DFT results

Within HSE06, Sn4AsI3Br2 (C2/m) is found to have an enthalpy of formation of -0.5 eV atom⁻¹. AuNi<sub>2</sub> (No. 139) was studied in PBEsol, where its enthalpy of formation equals 0.1 eV atom⁻¹. Within r2SCAN, Pd<sub>3</sub>Zn<sub>2</sub>Al (No. 65) is found to have an enthalpy of formation of -0.7 eV atom⁻¹. Within HSE06, CaYCuGa (No. 216) is found to have an enthalpy of formation of -0.4 eV atom⁻¹. Within PBEsol, SrAl2As2 (P63/mmc) is found to have an enthalpy of formation of -0.6 eV atom⁻¹. Within PBEsol, Hf<sub>2</sub>ZrN<sub>4</sub> (No. 12) is found to have an enthalpy of formation of -1.7 eV atom⁻¹. Cd<sub>2</sub>Zn<sub>2</sub>Se<sub>3</sub>Te (No. 5) was studied in LDA, where its enthalpy of formation equals -0.5 eV atom⁻¹. Within HSE06, GaY4PS2 (P2/m) is found to have an enthalpy of formation of -1.7 eV atom⁻¹. LiTaTe<sub>2</sub> (No. 194) was studied in PBEsol, where its enthalpy of formation equals -0.6 eV atom⁻¹. ScZn<sub>2</sub> (No. 65) was studied in RPA@r2SCAN, where its enthalpy of formation equals -0.4 eV atom⁻¹. Within HSE06+D3(BJ), NbW<sub>3</sub>Se<sub>7</sub>Te (No. 156) is found to have an enthalpy of formation of -0.6 eV atom⁻¹. Within r2SCAN, Mg<sub>2</sub>CuGaTe<sub>4</sub> (No. 121) is found to have an enthalpy of formation of -0.7 eV atom⁻¹. SrPdMg (No. 187) was studied in SevenNet-l3i5 (machine-learned potential), where its enthalpy of formation equals -0.5 eV atom⁻¹. Within rVV10, Ir2Ag3 (R-3m) (remark: doubtful: it includes the strain energy of another functional's geometry) is found to have an enthalpy of formation of 0.3 eV atom⁻¹. Within r2SCAN, Zr<sub>3</sub>Rh<sub>6</sub>Fe<sub>2</sub>Co (No. 12) (remark: not the ground state; doubtful) is found to have an enthalpy of formation of -0.6 eV atom⁻¹. Within PET-OMAD-S (machine-learned potential), ScMo2B4 (Immm) is found to have an enthalpy of formation of -0.7 eV atom⁻¹. Within AM05, VAu4 (I4/m) (remark: not the ground state; doubtful: it includes the strain energy of another functional's geometry) is found to have an enthalpy of formation of 0.0 eV atom⁻¹. Within optB86b-vdW, WV<sub>4</sub>C<sub>5</sub> (No. 187) is found to have an enthalpy of formation of -0.2 eV atom⁻¹. Ba<sub>2</sub>ScZrO<sub>6</sub> (No. 225) was studied in TM, where its enthalpy of formation equals -3.2 eV atom⁻¹. Au<sub>2</sub>Hg<sub>2</sub>Sc<sub>2</sub>TeS<sub>5</sub> (No. 1) was studied in r2SCAN, where its enthalpy of formation equals -0.8 eV atom⁻¹. LaAu<sub>2</sub>Cu<sub>2</sub> (No. 139) was studied in r2SCAN, where its enthalpy of formation equals -0.4 eV atom⁻¹. Within PBEsol, InNiSn (F-43m) is found to have an enthalpy of formation of -0.2 eV atom⁻¹. Within PBEsol, Li<sub>3</sub>Hf<sub>2</sub>ZrSe<sub>6</sub> (No. 162) is found to have an enthalpy of formation of -1.4 eV atom⁻¹. CaMgCu (No. 129) was studied in r2SCAN+rVV10 (remark: doubtful: it includes the strain energy of another functional's geometry), where its enthalpy of formation equals -0.1 eV atom⁻¹. ScAgGa (No. 44) was studied in PBEsol, where its enthalpy of formation equals -0.5 eV atom⁻¹. Within WC, Y5Te (P4/mmm) (remark: doubtful: it includes the strain energy of another functional's geometry) is found to have an enthalpy of formation of -0.4 eV atom⁻¹. Within PBEsol, Si<sub>2</sub>Ge<sub>3</sub>C (No. 44) is found to have an enthalpy of formation of 0.3 eV atom⁻¹. CsBeSb (No. 187) was studied in HSE06 (remark: doubtful: it includes the strain energy of another functional's geometry), where its enthalpy of formation equals -0.3 eV atom⁻¹. Within SevenNet-0 (machine-learned potential), SrAg<sub>3</sub>Si<sub>2</sub> (No. 191) is found to have an enthalpy of formation of -0.1 eV atom⁻¹. In<sub>4</sub>AlP<sub>4</sub>As (No. 44) was studied in BEEF-vdW (remark: doubtful: it includes the strain energy of another functional's geometry), where its enthalpy of formation equals -0.3 eV atom⁻¹. Within r2SCAN, NaAg<sub>3</sub>HfS<sub>4</sub> (No. 215) is found to have an enthalpy of formation of -0.9 eV atom⁻¹. WTiS<sub>3</sub>Te (No. 156) was studied in r2SCAN+D3(BJ), where its enthalpy of formation equals -1.0 eV atom⁻¹.